We ran r2SCAN+rVV10 on polar orthorhombic (Pca21) HfO2 with Be on 3.12% of the cation sites and compensating vacancies on 1.56% of the O sites ((111) film at -2% biaxial strain, one quasi-random Hf31BeO63 cell, single domain, axis 1 the long one and 3 along the polarization as counted from fluorite) (remark: not checked against measurements) and found that its e33 is -1.93 C m⁻², its e31 is -1.16 C m⁻², its e32 is -1.45 C m⁻², its e15 is -0.09 C m⁻² and its e24 is 0.59 C m⁻².
We ran r2SCAN molecular dynamics on the recoil ejection of O from the surface of Ru(0001), with a quarter layer of O in hcp hollows (2×2) (kick along the outward normal to the O atom, which has 3 O-Ru bonds to the surface and is outermost, 1.01 nm² cell at 0 K, one trajectory after a recoil of 6.322 eV) and found that its instantaneous restoring force experienced by O at time 6.41 fs is 4.36 eV/Å, its instantaneous restoring force experienced by O at time 14.41 fs is 4.35 eV/Å, its instantaneous restoring force experienced by O at time 26.23 fs is 1.39 eV/Å, its instantaneous restoring force experienced by O at time 39.73 fs is 0.64 eV/Å and its instantaneous restoring force experienced by O at time 60.73 fs is 0.24 eV/Å.
When CH3F adsorbed on the Ir(100) surface is calculated with rev-vdW-DF2 (remark: this method missed its lab check on binding energies), the harmonic-oscillator adsorption free energy at 10 Pa, 200 °C is 0.76 eV, the harmonic-oscillator adsorption free energy at 10 Pa, 300 °C is 0.95 eV and the harmonic-oscillator adsorption free energy at 10 Pa, 400 °C is 1.13 eV.
We ran HSE06 on r2SCAN geometries on an O atom (bonded to 3 In and 1 Zn; 3.80 Å from the defect) at an O vacancy holding one H (charge +1; as H on metal; the missing O was bonded to 4 Zn; nearest metals Zn at 1.8 Å, Zn at 1.8 Å, Zn at 2.0 Å, Zn at 2.4 Å and Zn at 3.1 Å) in amorphous indium zinc oxide with an atomic In:Zn ratio of 1:2 (remark: such values missed their lab check; a learned potential made the glass) and found that its ¹⁷O NMR quadrupolar coupling parameter C_Q is 2.96 MHz.
We ran PBE0-D3(BJ) on r2SCAN+rVV10 geometries on the reaction B-O + HCl → B-Cl + H-O of one molecule with one B-O bond in borosilicate glass with an atomic ratio B:Si = 4:15 (modeled as Si30B8O72) (at one 1.37 Å bond picked as typical, with the attacked B bonded to 3 O, and the leaving O to 1 B and 1 Si at an angle of 131° to the bond) (remark: not checked against measurements; the glass is a bond-switching model) and found that its energy of the unreacted molecule adjacent to the bond vs. the isolated molecule and guest-free glass is -0.13 eV.
When Zn_{i} migration in hexagonal titanium carbosilicide (space group P6_3/mmc) is calculated with optB86b-vdW on r2SCAN geometries (remark: not checked against measurements), the migration barrier within the (001) plane is 0.16 eV, the upper bound on the migration barrier for three-dimensional diffusion is 7.08 eV and the dissolution energy of Zn at the rate-limiting saddle point (reference: bulk zinc) is 1.57 eV.
We ran ωB97X-D3(BJ) on gaseous YCp2Br (name: bromobis(cyclopentadienyl)yttrium) and found that its center-to-ligand d_min(Y–C) is 2.591 Å, its longest center-to-ligand Y–C distance is 2.603 Å, its Y–Br distance is 2.644 Å, its ∠(Br–Y–Cp)_min is 113 °, its maximum Br–Y–Cp angle is 114 ° and its angle subtended at Y by the centres of the cyclopentadienyl rings is 133 °.
When an adlayer of atomic Cl on Al/Cu-terminated θ-CuAl2(101) (1.41 nm² cell) is calculated with optB88-vdW//rev-vdW-DF2 (remark: not checked against measurements; the surface itself rearranges; at best metastable in rev-vdW-DF2; may be far too high, as forms that rebuild the surface were set aside), the E_f per adsorbate at 11.4 nm⁻² (average, referenced to Cl2(g)) is -1.97 eV.